Calculated properties

formula & space group & functional & result \\
\hline
LBGO (LaGeBO$_{5}$) & No. 144 & r²SCAN & percent change of axes for 1 percent of volume (a) 0.38; percent change of axes for 1 percent of volume (c) 0.24 \\
YAlC & Cmcm & r2SCAN+rVV10 & percent change of axes for 1 percent of volume (a) 0.19; percent change of axes for 1 percent of volume (b) 0.48; percent change of axes for 1 percent of volume (c) 0.33 \\
copper(II) cyanamide (CuCN$_{2}$) & No. 63 & r2SCAN+rVV10 & percent change of axes for 1 percent of volume (a) 0.10; percent change of axes for 1 percent of volume (b) 0.81; percent change of axes for 1 percent of volume (c) 0.09 \\
In4Se3S & P63mc & r2SCAN+rVV10 & percent change of axes for 1 percent of volume (a) 0.18; percent change of axes for 1 percent of volume (c) 0.64 \\
GaAlSb2 & R3m & r2SCAN+rVV10 & percent change of axes for 1 percent of volume (a) 0.34; percent change of axes for 1 percent of volume (c) 0.33 \\
K$_{7}$TaS$_{6}$O$_{24}$ & No. 148 & r²SCAN & percent change of axes for 1 percent of volume (a) 0.28; percent change of axes for 1 percent of volume (c) 0.45 \\
orthorhombic bismuth triselenide & - & r2SCAN+rVV10 & percent change of axes for 1 percent of volume (a) 0.66; percent change of axes for 1 percent of volume (b) 0.12; percent change of axes for 1 percent of volume (c) 0.22 \\
double perovskite PtMgLa$_{2}$O$_{6}$ & - & r²SCAN & percent change of axes for 1 percent of volume (a) 0.21; percent change of axes for 1 percent of volume (b) 0.48; percent change of axes for 1 percent of volume (c) 0.26 \\
alpha-cadmium(II) chromate & - & r²SCAN & percent change of axes for 1 percent of volume (a) 0.01; percent change of axes for 1 percent of volume (b) 0.59; percent change of axes for 1 percent of volume (c) 0.40 \\
lutetium disilicate (Lu$_{2}$Si$_{2}$O$_{7}$) & No. 12 & r²SCAN & percent change of axes for 1 percent of volume (a) 0.22; percent change of axes for 1 percent of volume (b) 0.46; percent change of axes for 1 percent of volume (c) 0.35 \\
SnTi$_{2}$O$_{6}$ & No. 162 & r²SCAN & percent change of axes for 1 percent of volume (a) 0.27; percent change of axes for 1 percent of volume (c) 0.47 \\
YAgP2Se6 & P-31c & r2SCAN+rVV10 & percent change of axes for 1 percent of volume (a) 0.17; percent change of axes for 1 percent of volume (c) 0.67 \\